r2SCAN + T-matrix and Boltzmann transport predicts that Ca on C's site in 3C-SiC [F-43m] (charge +3, 1 unpaired electron, Ca relaxed off the site, no free-carrier scattering, 1e20 defects/cm³) (remark: this method missed its lab check on dopants that give free carriers; leaves out scattering by the defect's spin or reorientation) has a mean rate of pure mass-difference scattering of phonons by defects at 2 THz of 0.069 ns⁻¹, a mean rate of pure mass-difference scattering of phonons by defects at 3 THz of 0.40 ns⁻¹, a mean rate of pure mass-difference scattering of phonons by defects at 4 THz of 1.5 ns⁻¹, a mean rate of pure mass-difference scattering of phonons by defects at 6 THz of 14 ns⁻¹, a mean rate of pure mass-difference scattering of phonons by defects at 8 THz of 66 ns⁻¹ and a mean rate of pure mass-difference scattering of phonons by defects at 12 THz of 28 ns⁻¹. HSE06 (partly with r2SCAN force constants) + T-matrix and Boltzmann transport predicts that the point defect Si<sub>Al</sub> in sapphire (Al<sub>2</sub>O<sub>3</sub>) (charge +1, no free-carrier scattering, 1e20 defects/cm³) (remark: the same calculation in r2SCAN missed its lab check on dopants that give free carriers) has a mean rate of pure mass-difference scattering of phonons by defects at 2 THz of 0.00012 ns⁻¹, a mean rate of pure mass-difference scattering of phonons by defects at 3 THz of 0.00068 ns⁻¹, a mean rate of pure mass-difference scattering of phonons by defects at 4 THz of 0.0024 ns⁻¹, a mean rate of pure mass-difference scattering of phonons by defects at 6 THz of 0.020 ns⁻¹, a mean rate of pure mass-difference scattering of phonons by defects at 8 THz of 0.13 ns⁻¹ and a mean rate of pure mass-difference scattering of phonons by defects at 12 THz of 0.19 ns⁻¹. PBEsol (partly with r2SCAN force constants) + T-matrix and Boltzmann transport predicts that Co on Ga's site in β-Ga2O3 [C2/m] (octahedral Ga site, neutral, 1e20 defects/cm³) (remark: the same calculation in r2SCAN missed its lab check) has a mean rate of pure mass-difference scattering of phonons by defects at 1.5 THz of 0.012 ns⁻¹, a mean rate of pure mass-difference scattering of phonons by defects at 2 THz of 0.046 ns⁻¹, a mean rate of pure mass-difference scattering of phonons by defects at 3 THz of 0.21 ns⁻¹, a mean rate of pure mass-difference scattering of phonons by defects at 4 THz of 1.7 ns⁻¹ and a mean rate of pure mass-difference scattering of phonons by defects at 6 THz of 2.0 ns⁻¹. HSE06 (partly with r2SCAN force constants) + T-matrix and Boltzmann transport gives the point defect B<sub>Al</sub> in B3 AlP (neutral, 1e20 defects/cm³) (remark: the same calculation in r2SCAN missed its lab check) a mean rate of pure mass-difference scattering of phonons by defects at 1 THz of 0.012 ns⁻¹, a mean rate of pure mass-difference scattering of phonons by defects at 1.5 THz of 0.063 ns⁻¹, a mean rate of pure mass-difference scattering of phonons by defects at 2 THz of 0.22 ns⁻¹, a mean rate of pure mass-difference scattering of phonons by defects at 3 THz of 1.5 ns⁻¹, a mean rate of pure mass-difference scattering of phonons by defects at 4 THz of 7.8 ns⁻¹ and a mean rate of pure mass-difference scattering of phonons by defects at 6 THz of 35 ns⁻¹. r2SCAN + T-matrix and Boltzmann transport gives the point defect C<sub>B</sub> in c-BAs (charge +1, no free-carrier scattering, 1e20 defects/cm³) (remark: this method missed its lab check on dopants that give free carriers) a mean rate of pure mass-difference scattering of phonons by defects at 1.5 THz of 5.7e-05 ns⁻¹, a mean rate of pure mass-difference scattering of phonons by defects at 2 THz of 0.00019 ns⁻¹, a mean rate of pure mass-difference scattering of phonons by defects at 3 THz of 0.0011 ns⁻¹, a mean rate of pure mass-difference scattering of phonons by defects at 4 THz of 0.0049 ns⁻¹, a mean rate of pure mass-difference scattering of phonons by defects at 6 THz of 0.015 ns⁻¹ and a mean rate of pure mass-difference scattering of phonons by defects at 8 THz of 0.0032 ns⁻¹. r2SCAN + T-matrix and Boltzmann transport gives F on O's site in wurtzite BeO [P63mc] (charge +1, no free-carrier scattering, 1e20 defects/cm³) (remark: this method missed its lab check on dopants that give free carriers) a mean rate of pure mass-difference scattering of phonons by defects at 3 THz of 0.0054 ns⁻¹, a mean rate of pure mass-difference scattering of phonons by defects at 4 THz of 0.018 ns⁻¹, a mean rate of pure mass-difference scattering of phonons by defects at 6 THz of 0.10 ns⁻¹, a mean rate of pure mass-difference scattering of phonons by defects at 8 THz of 0.40 ns⁻¹, a mean rate of pure mass-difference scattering of phonons by defects at 12 THz of 3.3 ns⁻¹ and a mean rate of pure mass-difference scattering of phonons by defects at 16 THz of 3.9 ns⁻¹. HSE06 (partly with r2SCAN force constants) + T-matrix and Boltzmann transport predicts that the point defect In<sub>Ge</sub> in Ge (charge -1, no free-carrier scattering, 1e20 defects/cm³) (remark: the same calculation in r2SCAN missed its lab check on dopants that give free carriers) has a mean rate of pure mass-difference scattering of phonons by defects at 0.5 THz of 0.0036 ns⁻¹, a mean rate of pure mass-difference scattering of phonons by defects at 1 THz of 0.071 ns⁻¹, a mean rate of pure mass-difference scattering of phonons by defects at 1.5 THz of 0.59 ns⁻¹, a mean rate of pure mass-difference scattering of phonons by defects at 2 THz of 6.3 ns⁻¹, a mean rate of pure mass-difference scattering of phonons by defects at 3 THz of 7.2 ns⁻¹ and a mean rate of pure mass-difference scattering of phonons by defects at 4 THz of 3.0 ns⁻¹. HSE06 (partly with r2SCAN force constants) + T-matrix and Boltzmann transport gives Cu on Al's site in zinc-blende AlAs [F-43m] (charge -2, no free-carrier scattering, 1e20 defects/cm³) (remark: the same calculation in r2SCAN missed its lab check on dopants that give free carriers) a mean rate of pure mass-difference scattering of phonons by defects at 0.5 THz of 0.0038 ns⁻¹, a mean rate of pure mass-difference scattering of phonons by defects at 1 THz of 0.074 ns⁻¹, a mean rate of pure mass-difference scattering of phonons by defects at 1.5 THz of 0.53 ns⁻¹, a mean rate of pure mass-difference scattering of phonons by defects at 2 THz of 3.3 ns⁻¹, a mean rate of pure mass-difference scattering of phonons by defects at 3 THz of 19 ns⁻¹ and a mean rate of pure mass-difference scattering of phonons by defects at 4 THz of 11 ns⁻¹. PBEsol (partly with r2SCAN force constants) + T-matrix and Boltzmann transport gives the point defect Ca<sub>Zn</sub> in ZnO (neutral, 1e20 defects/cm³) (remark: the same calculation in r2SCAN missed its lab check) a mean rate of pure mass-difference scattering of phonons by defects at 1.5 THz of 0.14 ns⁻¹, a mean rate of pure mass-difference scattering of phonons by defects at 2 THz of 0.47 ns⁻¹, a mean rate of pure mass-difference scattering of phonons by defects at 3 THz of 5.5 ns⁻¹ and a mean rate of pure mass-difference scattering of phonons by defects at 4 THz of 14 ns⁻¹. HSE06 (partly with r2SCAN force constants) + T-matrix and Boltzmann transport gives the point defect F<sub>P</sub> in InP (charge +2, F relaxed off the site, no free-carrier scattering, 1e20 defects/cm³) (remark: the same calculation in r2SCAN missed its lab check on dopants that give free carriers; rough, as a distortion around the defect is nearly unstable) a mean rate of pure mass-difference scattering of phonons by defects at 0.5 THz of 0.00048 ns⁻¹, a mean rate of pure mass-difference scattering of phonons by defects at 1 THz of 0.0093 ns⁻¹, a mean rate of pure mass-difference scattering of phonons by defects at 1.5 THz of 0.070 ns⁻¹, a mean rate of pure mass-difference scattering of phonons by defects at 2 THz of 0.39 ns⁻¹ and a mean rate of pure mass-difference scattering of phonons by defects at 3 THz of 0.33 ns⁻¹. r2SCAN + T-matrix and Boltzmann transport gives the point defect Pb<sub>Ga</sub> in GaAs (charge +1, no free-carrier scattering, 1e20 defects/cm³) (remark: this method missed its lab check on dopants that give free carriers) a mean rate of pure mass-difference scattering of phonons by defects at 0.5 THz of 0.047 ns⁻¹, a mean rate of pure mass-difference scattering of phonons by defects at 1 THz of 1.3 ns⁻¹, a mean rate of pure mass-difference scattering of phonons by defects at 1.5 THz of 33 ns⁻¹, a mean rate of pure mass-difference scattering of phonons by defects at 2 THz of 62 ns⁻¹, a mean rate of pure mass-difference scattering of phonons by defects at 3 THz of 26 ns⁻¹ and a mean rate of pure mass-difference scattering of phonons by defects at 4 THz of 10 ns⁻¹. HSE06 (partly with r2SCAN force constants) + T-matrix and Boltzmann transport predicts that Cu on B's site in BN [F-43m] (charge -2, no free-carrier scattering, 1e20 defects/cm³) (remark: the same calculation in r2SCAN missed its lab check on dopants that give free carriers; from a small supercell, whose images affect the defect strongly) has a mean rate of pure mass-difference scattering of phonons by defects at 3 THz of 0.46 ns⁻¹, a mean rate of pure mass-difference scattering of phonons by defects at 4 THz of 1.8 ns⁻¹, a mean rate of pure mass-difference scattering of phonons by defects at 6 THz of 18 ns⁻¹, a mean rate of pure mass-difference scattering of phonons by defects at 8 THz of 210 ns⁻¹, a mean rate of pure mass-difference scattering of phonons by defects at 12 THz of 140 ns⁻¹ and a mean rate of pure mass-difference scattering of phonons by defects at 16 THz of 68 ns⁻¹. HSE06 (partly with r2SCAN force constants) + T-matrix and Boltzmann transport predicts that the point defect Na<sub>Zn</sub> in GaInZnO<sub>4</sub> [#160] (ordered model, charge -1, no free-carrier scattering, 1e20 defects/cm³) (remark: the same calculation in r2SCAN missed its lab check on dopants that give free carriers; the change in the bonds probably reaches beyond the atoms calculated; the real, disordered material conducts heat much less well) has a mean rate of pure mass-difference scattering of phonons by defects at 0.5 THz of 0.0020 ns⁻¹, a mean rate of pure mass-difference scattering of phonons by defects at 1 THz of 0.032 ns⁻¹, a mean rate of pure mass-difference scattering of phonons by defects at 1.5 THz of 0.16 ns⁻¹, a mean rate of pure mass-difference scattering of phonons by defects at 2 THz of 0.55 ns⁻¹, a mean rate of pure mass-difference scattering of phonons by defects at 3 THz of 6.1 ns⁻¹ and a mean rate of pure mass-difference scattering of phonons by defects at 4 THz of 19 ns⁻¹. PBEsol (partly with r2SCAN force constants) + T-matrix and Boltzmann transport gives the point defect Nb<sub>C</sub> in diamond (C) (charge -1, 2 unpaired electrons, no free-carrier scattering, 1e20 defects/cm³) (remark: the same calculation in r2SCAN missed its lab check on dopants that give free carriers; leaves out scattering by the defect's spin or reorientation; from a small supercell, whose images affect the defect strongly) a mean rate of pure mass-difference scattering of phonons by defects at 4 THz of 3.3 ns⁻¹, a mean rate of pure mass-difference scattering of phonons by defects at 6 THz of 39 ns⁻¹, a mean rate of pure mass-difference scattering of phonons by defects at 8 THz of 580 ns⁻¹, a mean rate of pure mass-difference scattering of phonons by defects at 12 THz of 130 ns⁻¹, a mean rate of pure mass-difference scattering of phonons by defects at 16 THz of 64 ns⁻¹ and a mean rate of pure mass-difference scattering of phonons by defects at 24 THz of 79 ns⁻¹. r2SCAN + T-matrix and Boltzmann transport predicts that Pt on Mg's site in MgO [Fm-3m] (neutral, 2 unpaired electrons, 1e20 defects/cm³) (remark: this method missed its lab check; leaves out scattering by the defect's spin or reorientation) has a mean rate of pure mass-difference scattering of phonons by defects at 2 THz of 12 ns⁻¹, a mean rate of pure mass-difference scattering of phonons by defects at 3 THz of 530 ns⁻¹, a mean rate of pure mass-difference scattering of phonons by defects at 4 THz of 180 ns⁻¹, a mean rate of pure mass-difference scattering of phonons by defects at 6 THz of 46 ns⁻¹, a mean rate of pure mass-difference scattering of phonons by defects at 8 THz of 27 ns⁻¹ and a mean rate of pure mass-difference scattering of phonons by defects at 12 THz of 22 ns⁻¹. r2SCAN + T-matrix and Boltzmann transport gives F on P's site in zinc-blende GaP [F-43m] (neutral, F relaxed off the site, like an interstitial beside a vacancy, 1e20 defects/cm³) (remark: this method missed its lab check) a mean rate of pure mass-difference scattering of phonons by defects at 0.5 THz of 0.00027 ns⁻¹, a mean rate of pure mass-difference scattering of phonons by defects at 1 THz of 0.0045 ns⁻¹, a mean rate of pure mass-difference scattering of phonons by defects at 1.5 THz of 0.025 ns⁻¹, a mean rate of pure mass-difference scattering of phonons by defects at 2 THz of 0.099 ns⁻¹ and a mean rate of pure mass-difference scattering of phonons by defects at 3 THz of 0.95 ns⁻¹.